At the r2SCAN+rVV10 level, WF6/(2×1)-O/Mo(110) with half a monolayer of threefold-site O (0.89 intact molecules per nm²) shows a length of the shortest adsorbate-to-surface F-Mo bond of 2.17 Å, a length of the shortest adsorbate-to-surface W-O bond of 1.97 Å and a largest Δd(W-F) on adsorption of 0.243 Å.